Calculated properties

EuFeO7P2 [P-1] was studied in r2SCAN+U, where its magnetization M equals 0.27 μ_B/atom. Within r2SCAN+rVV10, FrSbTe3Zn [Cmcm] is found to have a ΔEf of -0.60 eV per atom.